Ca2RuNiGe2 [P-4m2, no. 115], Ge_Ru⁰, vs. pure elements, 24 atoms/cell; DFT-HSE06 (remark: doubtful: it includes the strain energy of another functional's geometry); defect formation enthalpy ΔH_f: 0.95 eV
Zr2PtPdGa2(11-20) [P-6m2, no. 187], film thickness 4.5 Å; r²SCAN+SOC (remark: doubtful: it includes the strain energy of another functional's geometry); surface energy σ: 1.74 J/m²
Ti6PdSn [Pm-3, no. 200], Sn_Ti⁰, vs. pure elements, 32 atoms/cell; DFT-HSE06 (remark: doubtful: it includes the strain energy of another functional's geometry); defect formation enthalpy ΔH_f: 0.15 eV
U2ReAl3 [P63/mmc, no. 194]; mBEEF; N(E) within ~0.4 eV of E_F: 1.295 states/eV per atom; spin polarization near E_F: 66.52 %; highest spin moment of any atom: 2.322 μ_B
Y5Ge3 [P63/mcm, no. 193], Zr_Y (8-fold site), site fraction 1/20; r²SCAN+SOC (remark: doubtful: it includes the strain energy of another functional's geometry); substitution energy: 0.52 eV
Ba2AgSi(11-20) [R3m, no. 160], film thickness 9.1 Å; r²SCAN+SOC; calculated band gap: 0.00 eV
Ga9NAs8 [P31m, no. 157]; DFT-HSE06; calculated width of the largest electronic gap close to E_F: 0.396 eV; calculated energy of the lowest unoccupied state relative to the highest occupied state: 0.396 eV
MgLaZn2In(100) [I-4m2, no. 119], film thickness 6.6 Å; DFT-r2SCAN; surface energy σ: 1.12 J/m²
Cu2Sb3 [R-3c], (10-10) surface, 8.1 Å film; DFT-HSE06; calculated band gap: 0.00 eV
TiTa2NbC4 [P4mm]; PBEsol+DMFT; maximum dynamically screened moment of a d shell in the paramagnetic state: 0.055 μ_B; maximum short-time (τ = 0) d-shell moment: 1.651 μ_B; QP mass enhancement: 1.034
Hf4RuZn3(110) [P4/mmm, no. 123], film thickness 6.9 Å; DFT-PBEsol; vacuum work function: 4.31 eV
SnZnSSe [P3m1, no. 156], two-dimensional structure, 1L; r²SCAN+rVV10; harmonic mean of the directional hole effective masses: 2.000 m0
BiSbOS2 [Cmc21, no. 36]; DFT-r2SCAN; strong-absorption onset (α = 10 μm⁻¹): 2.244 eV; reflectivity R(λ = 589 nm): 36.14 %; index of refraction at 589 nm: 3.986; index of refraction at 193 nm: 1.277; k (193 nm): 2.065
ZrTiGe(001) [I4/mmm, no. 139], film thickness 7.4 Å; DFT-HSE06; N(E) within ~0.2 eV of E_F: 0.724 states/eV per atom
SrZn2AlSi [I4mm], (100) surface, 10.6 Å film; PET-MAD-S 1.6 (machine-learned potential); surface energy σ: 0.99 J/m²
CsVS2O8 [P-3, no. 147], Li_i⁰, 36-atom supercell; DFT-HSE06 (remark: doubtful); calculated width of the largest electronic gap close to E_F: 2.653 eV